{"formula": "Cd4S3Se", "sg": "#6", "xc": "DFT (PBEsol)", "Cd-site bond length averaged over the 4 nearest neighbours [Å]": 2.552}
{"formula": "Cd2Cs2Sb2SeS5", "sg": "#8", "xc": "DFT-LDA", "Cd-site bond length averaged over the 4 nearest neighbours [Å]": 2.533}